Calculated properties

r²SCAN+SOC predicts that Cd substituting for Ti in NiAs-type TiSe (P63/mmc) (1 in 18) has a D(E) averaged from about 0.4 eV below to about 0.4 eV above EF of 0.743 states/eV per atom.
HSE06 predicts that the neutral V_O defect (next to 1 Nb and 1 Sc) in Ba₄ScNb₃O₁₂ (Im-3m) (40-atom supercell) has a D(E) averaged from about 0.4 eV below to about 0.4 eV above EF of 0.244 states/eV per atom.